Compound	Functional	Remark	net magnetization [μB per atom]
L21 Ru₂VSi	DFT (PBEsol)	not the ground state	0.21